Task: estimate the r2SCAN+D3(BJ) result for Cl1 I3 S4 Sb4 (Cm).
Answer: mean distance from the S site to its 3 nearest neighbours 2.671 Å